At the r2SCAN+rVV10 level, the (40-1) surface of Co2PdNb4Se12 (space group C2/m) (ending in half a plane of Se over Se (out of PdSe2), Se, Co, Nb, Nb, Se, 2 Se, Se, PdSe (out of PdSe2), Se, half a plane of Se and Se) shows a Δz of surface Se (positive away from the slab center) of -0.32 Å.